Calculated properties

With rev-vdW-DF2, we obtain for SiH₃Br* → SiH₃* + Br* on the Si/Ti-terminated C54-TiSi₂(131) surface (lattice parameters a < b < c) (remark: the saddle has no imaginary mode on a rigid slab; it probably has a faster way to split; the saddle is mainly another motion than the bond's breaking) a Si-Br distance in the transition state (breaking bond) of 3.15 Å, a net Bader charge on the adsorbate in the transition state of -0.96 e and a zero-point correction to the forward barrier of -0.05 eV.

With rev-vdW-DF2, we obtain for the reaction CH2C* + O* → CHC* + OH* on Rh(100) (remark: this method missed its lab check) an activation barrier from the separately adsorbed reactants of 0.88 eV.

Calculations on the P-4m2 phase of InAlP₂ in which silicon substitutes for 12.5% of the aluminum atoms (1.4×10²¹ dopants per cm³) (ordered alloy, periodic array of neutral dopants, at the undoped r2SCAN lattice, no spin-orbit coupling) with r²SCAN (remark: not checked against measurements) yield a band velocity relative to the undoped band's (corrected for the array's band folding, at the Fermi surface) of 0.95, a spectral weight kept by the unfolded band (at the Fermi surface) of 89 %, a share of the band on Si (at the Fermi surface) of 7.8 % and a share of the band on the replaced atom before doping (at the Fermi surface) of 2.5 %.

Calculations on gaseous BMe2(PH3) (name: dimethyl(phosphine)boron) with binary-encounter-Bethe (BEB) theory on G0W0 levels//ωB97X-D3(BJ) (remark: not checked against measurements) yield a total electron-impact ionization cross section at 8 eV of 0.511 Å², a total electron-impact ionization cross section at 10 eV of 0.995 Å², a total electron-impact ionization cross section at 12 eV of 1.57 Å², a total electron-impact ionization cross section at 15 eV of 3.11 Å², a total electron-impact ionization cross section at 20 eV of 6.61 Å² and a total electron-impact ionization cross section at 30 eV of 11.2 Å².

Calculations on the band of the Si-As stretch of AsH2 bonded to Si (mixed with the motion of the slab's own bonds; one mode per cell) at the reacting site after the step AsH3(g) → AsH2* + H* (at the two atoms of one dimer (bare Si and bare Sn)) on bare Si(001)-2×1 (2.4 nm² cell) with GGA-PBEsol (remark: the product may have lower forms; less sure, as it couples to atoms that were held) yield a harmonic wavenumber of 389 cm-1.

Calculations on the gas-phase dissociation GeMe2(tBu) → GeMe(tBu) + CH3 with CCSD(T)//ωB97X-D3(BJ) (remark: not checked against measurements) yield a bond dissociation energy at 0 K of 2.14 eV.

With RPBE//rev-vdW-DF2, we obtain for decomposition of SiH₃CH₃* to SiH₂CH₃* + H* on Co/Si-terminated CoSi(100) preloaded with 1.9 (EtCp)/nm² (1.56 nm² cell) (remark: not checked against measurements; it may split as it lands) a reaction energy (each species adsorbed separately) of -0.43 eV.

With a mean-field microkinetic model on optB88-vdW//rev-vdW-DF2 (worse than guessing on published processes), we obtain for thermal ALD of ZrAl3 on Al-terminated D023-ZrAl3(110) from ZrI4, then Al(CH3)2Cl, then H2 (doses: 10 Pa for 2 s then 100 Pa for 10 s then 100 Pa for 10 s, with 5 s purges) (remark: this model missed its lab check; saturation is unsure, as dense layers rebuild the surface; growth, with solid C favoured; the amount may depend on the film's assumed reach; the co-reactant alone keeps depositing its own metal) a net Al growth per cycle (400 °C) of 1.9 atoms/nm² and a net Zr growth per cycle (400 °C) of 0.65 atoms/nm².

Calculations on the reaction Hf(CH3)2Cp2(g) + 4 SiH3Cl(g) → HfSi(s) + 2 SiCl2(g) + 6 C2H4(g) + SiH4(g) with optB88-vdW//rev-vdW-DF2 (remark: this method missed its lab check, putting depositions too far uphill) yield an electronic reaction energy of 4.12 eV, a reaction free energy with each gas at 1 bar (200 °C) of 1.29 eV, a reaction free energy with each gas at 1 bar (300 °C) of 0.65 eV and a reaction free energy with each gas at 1 bar (400 °C) of 0.02 eV.

With HSE, we obtain for oxygen vacancy (V_O) in the vicinity of the HfO₂/Si(001) interface (2.7 Å into the amorphous HfO2 from interface 1, the upper (001) face of Si against HfO2, total charge +2, reaction: H in the O vacancy + H on a nearby anion → the vacancy + H2) (remark: one path at one site in one model; the vacancy has moved by the end; not checked against measurements) a reverse barrier of 1.62 eV and a reaction energy (final less initial state) of -0.62 eV.

Calculations on the 11 O atoms (those within 4 Å of the defect) at an O vacancy (charge 0; the missing O was bonded to 1 Ga and 3 Zn; nearest metals Zn at 1.6 Å, Ga at 1.6 Å, Zn at 2.4 Å, Zn at 2.4 Å and Ga at 3.2 Å) in gallium zinc oxide (amorphous, 1 Ga per 5 Zn) with r²SCAN (remark: not checked against measurements; a learned potential made the glass) yield a mean initial-state O 1s binding-energy shift (relative to the same atoms without the defect) of -0.10 eV.

Calculations on the gas-phase reaction of CuI with CH₃OH giving the oxidative-addition product CuH(CH₃O)I with transition-state theory with Eckart tunneling on PBE0-D3(BJ)//ωB97X-D3(BJ) (remark: the same calculation in ωB97M-V missed its lab check on rates; needs a change of spin, so may be far slower; may be far slower at low pressure; a path in another spin may be far faster) yield a log10 of the rate constant in cm³ molecule⁻¹ s⁻¹ (100 °C, triplet path, high-pressure limit) of -47.9, a log10 of the rate constant in cm³ molecule⁻¹ s⁻¹ (200 °C, triplet path, high-pressure limit) of -40.5, a log10 of the rate constant in cm³ molecule⁻¹ s⁻¹ (300 °C, triplet path, high-pressure limit) of -35.6 and a log10 of the rate constant in cm³ molecule⁻¹ s⁻¹ (400 °C, triplet path, high-pressure limit) of -32.1.

With HSE06 on r²SCAN+rVV10 geometries, we obtain for polar orthorhombic (Pca21) Hf0.5Zr0.5O2 with Ti on 12.5% of the cation sites ((001) film at +2% biaxial strain, one quasi-random Hf14Zr14Ti4O64 cell, uniform polarization reversal with oxygen crossing the cation planes, through Pbcm) (remark: not checked against measurements) a switching barrier of 191.3 meV per formula unit.

Calculations on the etch step (*O)3Si(NH2) + HF(g) → (*O)2SiF(NH2) + *OH (HF breaking the Si-O back bond) on α-cristobalite SiO₂(101) surface with 4.9 NH₂ groups per nm² (1.63 nm² cell) with r²SCAN+rVV10 (remark: the surface is metastable, as it has a lower form) yield a calculated gap of the thin slab with its surface states (before the step) of 5.44 eV and a calculated gap of the thin slab with its surface states (with the products adsorbed) of 5.07 eV.

With CCSD(T)//ωB97X-D3(BJ), we obtain for the gas-phase dissociative electron attachment e⁻ + GeEtCl3 → GeEtCl2⁻ + Cl (remark: not checked against measurements) a thermochemical threshold energy at 0 K of 1.18 eV.

Calculations on a single oxygen vacancy with an added NH unit near the amorphous HfO₂/amorphous In₂O₃ heterointerface (1.0 Å into the amorphous HfO2 from interface 1) with HSE (remark: one site in one model; a lower structure may be missing; the passivant doesn't stay bonded at the defect; the defect moves or rebonds away from this site; a nearby site is lower; a lower state of another sort isn't counted; includes a wider rearrangement of the stack; its depth differs with its charge; not checked against measurements) yield a passivation reaction energy (negative if exothermic) exchanging atoms with N2 molecules and H2 molecules (Fermi level at mid-gap of amorphous In2O3) of -1.33 eV and a passivation reaction energy (negative if exothermic) from NH3, releasing H2 (Fermi level at mid-gap of amorphous In2O3) of -0.22 eV.

With r²SCAN-D4//rev-vdW-DF2, we obtain for solid Cr(tBu-amd)2(C5H7N2) (C5H7N2 has SMILES Cc1cc(C)[n-]n1) (molecular crystal, space group P21/c, 4 formula units per primitive cell) (remark: the same calculation in rev-vdW-DF2 missed its lab check on differences between like compounds) a static sublimation energy (no vibrations) of 124.4 kJ/mol, a sublimation enthalpy at 298 K (estimated as the static energy minus 2RT) of 119.4 kJ/mol and a D4 dispersion part of the static sublimation energy of 91.4 kJ/mol.

Calculations on interstitial O in ZrB2 (P6/mmm) (most stable site, O next to 2 B) with r²SCAN yield a shortest O-B distance of 1.41 Å and a distance of O from the nearest ideal B site of 1.06 Å.

Calculations on a C atom (in a molecule with no bond to the surface; bonded to 3 C and Ru; one of 2 alike) of intact adsorbed Ru(EtCp)2 on Ru(0001) with 1 ML of H in fcc sites (coverage 0.99 per nm²) with RPBE ΔSCF on r²SCAN+rVV10 geometries (remark: not checked against measurements; the hole is probably overscreened in this small cell) yield a core-level C 1s binding-energy shift (relative to C bonded to 3 C and Ru in gaseous Ru(EtCp)2, after adding the adsorbate-free surface's work function) of -0.73 eV.

Calculations on a hydroxyl's H at interstitial H (charge -1; with two electrons trapped on metals) in amorphous In-Ga-Zn-O (In:Ga:Zn = 1:3:6) with LAK on r²SCAN geometries (remark: such values missed their lab check, which had only other elements; a learned potential made the glass; some sites may ionize in a larger cell; some sites include a lasting rearrangement of the glass; most sites are probably less stable than at charge +1) yield a size of the quadrupole coupling C_Q of ²H (mean over the 3 sites where its O is bonded to 1 In and 2 Zn) of 0.243 MHz, a size of the quadrupole coupling C_Q of ²H (mean over the 4 sites where its O is bonded to 2 Zn) of 0.255 MHz and a size of the quadrupole coupling C_Q of ²H (mean over the 4 sites where its O is bonded to 3 Zn) of 0.260 MHz.

Calculations on the reaction Ir(hfac)(CO)2* → Ir(CF3C(O)CC(CF3)O)(CO)2* + H* on Ir(211) precovered with 1.1 hfac per nm² (1.82 nm² cell, hfac: hexafluoroacetylacetonate) with harmonic transition-state theory on optB88-vdW//rev-vdW-DF2 (remark: the same calculation in rev-vdW-DF2 missed its lab check on clean surfaces' barriers; may be too fast, as any rise to the separated fragments isn't counted) yield a log10 of the forward rate constant in s⁻¹ (200 °C) of -2.6, a log10 of the forward rate constant in s⁻¹ (300 °C) of 0.1, a log10 of the forward rate constant in s⁻¹ (400 °C) of 2.0 and a log10 of the reaction probability per collision from the gas (300 °C, if the layer doesn't block it) of 0.0.

Calculations on substitutional lithium in C (Fd3̄m) (charge +1, spin 1, about C3v symmetry, nucleus: C with 4 C at 1.54 to 1.55 Å, 2.36 Å from the atom with the most spin, mean of 3 alike) with r²SCAN on HSE06 geometries (remark: may be spin-contaminated; in a test radical the isotropic part was over 25% off the all-electron value) yield an isotropic ¹³C hyperfine coupling a of 15.5 MHz and an axial ¹³C hyperfine coupling b (A∥ = a + 2b) of 2.93 MHz.

With r²SCAN, we obtain for an ordered alloy with Pt on 1 of 16 W sites in W (Im-3m) (neutral W15Pt cell of symmetry Pm-3m, in tension along [100], other stresses relaxed) a true tensile stress (at 1% tensile strain) of 3.51 GPa, a true tensile stress (at 2.5% tensile strain) of 8.24 GPa, a true tensile stress (at 5% tensile strain) of 14.7 GPa, a true tensile stress (at 7.5% tensile strain) of 19.4 GPa, a true tensile stress (at 10% tensile strain) of 22.0 GPa and a true tensile stress (at 12.5% tensile strain) of 23.1 GPa.

With r²SCAN-D4/SMD//B3LYP-D4, we obtain for the aqueous oxidation of the Si-Si bond of SiH(SiH3)2-SiH3 (a cluster model of silicon) by HO2⁻ (2 further explicit waters, etchant at 1 mol/L, an alternative to the lowest path found, multistep oxidation) (remark: this method missed its lab check) a Gibbs energy barrier at 25 °C (largest rise from the reactants or any minimum reached first) of 34.2 kJ/mol.

Calculations on a C atom (bonded to H and 2 C; one of 4 alike) of intact adsorbed benzotriazole on hydroxylated anatase TiO₂(001) at a terminal OH coverage of 4.7 nm⁻² (coverage 0.78 per nm²) with r²SCAN+rVV10 (remark: the real surface's full reconstruction is left out) yield a bond length C-H of 1.08 Å, a shortest bond length C-C of 1.38 Å, a longest bond length C-C of 1.40 Å and a height above the adsorbate-free surface's top heavy atom of 2.7 Å.

Calculations on near-interfacial V_O in an amorphous HfO₂/Al₂O₃ bilayer, both layers amorphous (0.1 Å into the amorphous Al2O3 from interface 1, at a site bonded to 1 Al + 2 Hf) with HSE (remark: one site in one model; one charge is only metastable; the glass itself may hold the carrier; this method missed its lab check) yield a transition level above valence band of amorphous HfO2 (-1/-2) of 5.53 eV, a transition level below conduction band of amorphous HfO2 (-1/-2) of 0.02 eV, a transition level above valence band of amorphous Al2O3 (-1/-2) of 5.68 eV and a transition level below conduction band of amorphous Al2O3 (-1/-2) of -0.24 eV.

With rev-vdW-DF2, we obtain for Al(C₂H₅)I adsorbed on Al/Cu-terminated η2-CuAl (001) (b < c < a axis convention) a shortest bond from adsorbate Al to surface Cu of 2.48 Å, a shortest bond from adsorbate Al to surface Al of 2.74 Å, a shortest bond from adsorbate I to surface Al of 2.74 Å, a Al-C bond length within the adsorbate of 1.99 Å, a C-H bond length within the adsorbate of 1.10 Å and a C-C bond length within the adsorbate of 1.53 Å.

With ωB97M-V/C-PCM//B3LYP-D4, we obtain for the reaction of H₃O⁺(aq) with the SiO₂ model cluster Si(OSiH₃)F₂-OSiH₃ that hydrolyzes the Si–O bond (1 further explicit water, etchant at 1 mol/L, associative path) (remark: this method missed its lab check; the change with temperature is unreliable; with so few waters the barrier may be far off) a log10 of the Eyring rate per bond in s⁻¹ (80 °C, 1 mol/L of etchant) of -5.3 and a log10 of the Eyring rate per bond in s⁻¹ (160 °C, 1 mol/L of etchant) of -3.5.

Calculations on antipolar orthorhombic (Pbca) HfO2 with Ba on 6.25% of the cation sites and Nb on 12.5% of the cation sites (stress-free, one quasi-random Hf26Nb4Ba2O64 cell) with HSE06 on r²SCAN+rVV10 geometries (remark: not checked against measurements) yield a calculated band gap (counting any defect levels) of 3.71 eV.

Calculations on interstitial Mo in amorphous Al₂SiO₅ (mean over cells' lowest sites) with DD-PBE0 on r²SCAN geometries (remark: not checked against measurements; a learned potential made the glass; this method may prefer other sites) yield a transition level above valence band (+2/0) of 5.20 eV.

Calculations on an O atom (neighbours Ga at 1.88 Å (which has 5 O), Ga at 1.89 Å (4 O), Ga at 1.95 Å (4 O); 2.91 Å from the defect) at an O vacancy (charge 0; the missing O was bonded to 3 Ga; nearest metals Ga at 2.1 Å, Ga at 2.1 Å, Ga at 2.3 Å, Ga at 3.0 Å and Ga at 3.2 Å) in a-Ga₂O₃ with r²SCAN (remark: not checked against measurements; a learned potential made the glass; with the core hole its sign may differ) yield an initial-state O 1s binding-energy shift (relative to its element's mean in the defect-free film) of 0.66 eV and an initial-state O 1s binding-energy shift (relative to the same atom without the defect) of -0.64 eV.

Calculations on magnesium on the silicon site adjacent to a fluorine interstitial in 4H-SiC (4H polytype, charge 0, spin 1/2, on the quasi-cubic site of Si, about Cs symmetry, nucleus: C with 3 Si at 1.85 to 1.86 Å and 1 Mg at 2.19 Å, with the most spin) with HSE yield a principal ¹³C hyperfine value (smallest in size) of 0.56 MHz, a principal ¹³C hyperfine value (middle in size) of 0.62 MHz, a principal ¹³C hyperfine value (largest in size) of 174 MHz and a core-polarization part of the isotropic ¹³C hyperfine coupling of -67.0 MHz.